First-principles data

| compound | system | theory | remark | infrared band strength per cell for out-of-plane polarisation [km/mol] |
|---|---|---|---|---|
| bare (0001)-oriented Ru | band of the C-H stretch of CH3 bonded to N (the lower in wavenumber of 2 such; 2 modes per cell) at the reacting site before the step NMe2* → MeN=CH2* + H* (earlier: NMe2 is adsorbed alone), cell area 1.0 nm² | rev-vdW-DF2 | not checked against measurements | 16 |